First-principles data

[LDA] thallium arsenic selenide (R3m), Ti_Tl, substituted fraction x = 1/12 (remark: doubtful: the moment doesn't fit the electron count, so bands are partly filled on this k-mesh): net spin magnetisation per cell = 0.753 μ_B, largest local magnetic moment (spin contribution) = 0.336 μ_B
[LDA] (1 0 0)-oriented ordered Al0.75In0.25 surface (I4/mmm), d_slab = 4.2 Å (remark: doubtful: it includes the strain energy of another functional's geometry): surface energy γ = 0.91 J/m^2
[optB86b-vdW] indium, (001) film, ca. 7 Å thick, outermost indium exchanged for tin (remark: doubtful): near-Fermi-level density of states (DOS, window half-width ≈ 0.2 eV) = 0.302 states/eV per atom
[SCAN] RbKSn2O3 (R-3m): volume = 22.1 A^3/atom
[PBE+D4] Ga3AsP2 (P4mm): near-Fermi-level density of states (DOS, window half-width ≈ 0.4 eV) = 0.358 states/eV per atom
[HSEsol] Al4N3P (Pm), +1.5% biaxial strain in the (001) plane, indexed on the ordered cell: calculated maximum bandgap in the neighbourhood of the Fermi energy = 1.373 eV, calculated E_LUMO − E_HOMO = 1.373 eV
[HSE06@PBE] (0 1 0)-oriented Na2PtO2 surface (Immm), d_slab = 4.6 Å (remark: doubtful: the step to a band edge, which was taken from another method's bands, may not hold here): VBM depth below vacuum = 3.80 eV
[PBEsol] (1 1 0)-oriented TiVCN surface (P4/mmm), d_slab = 4.1 Å: workfunction = 3.34 eV
[rev-vdW-DF2] ordered Hf0.5Ti0.5SeTe (P3m1), neutral Te_Se (next to 3 Ti), 24-atom supercell, referenced to the pure elements (remark: doubtful: it includes the strain energy of another functional's geometry): formation energy E_f = 0.58 eV
[PET-MAD-S 1.6 (machine-learned potential)] ordered Ga0.5Al0.5P (P-4m2): volume = 20.4 A^3/atom
[r²SCAN] ordered In0.2Al0.5Ga0.3Sb (Pm) (remark: doubtful: it includes the strain energy of another functional's geometry): mixing enthalpy with respect to R3m InGa4Sb5 and R3m InAl4Sb5 = 2.116 meV atom⁻¹
[PBE] KPt2Se3 (R-3m), Ir_Pt (6-fold site), substituted fraction x = 1/8 (remark: doubtful): net spin magnetisation per cell = 0.980 μ_B, largest local magnetic moment (spin contribution) = 0.298 μ_B
[r²SCAN] (0 1 0)-oriented In5GaAs6 surface (Cm), d_slab = 19.4 Å: VBM depth below vacuum = 5.05 eV
[PBEsol] zircon-type yttrium orthovanadate: E_f = -3.06 eV atom⁻¹
[PBEsol] beta-Sn3N4 (P63/m), O substituting for N (site 2 of 2), 1 in 16: lattice constant a = 8.839 Å, lattice parameter c = 3.459 Å, average distance from the impurity site to the 3 nearest atoms = 2.091 Å, ΔV_atom/V_atom = 0.865 %
[r2SCAN+rVV10] TaVN2 (Imm2), (100) surface, 8.5 Å film: workfunction = 4.51 eV